First-principles data

| Crystal | Symmetry | Theory | Remark | E_rel (reference: Cm ordering, 67% unlike pairs) [meV atom⁻¹] |
|---|---|---|---|---|
| SnIn2CdAs3P | No. 1 | DFT-HSE06 | doubtful: it includes the strain energy of another functional's geometry | 10.43 |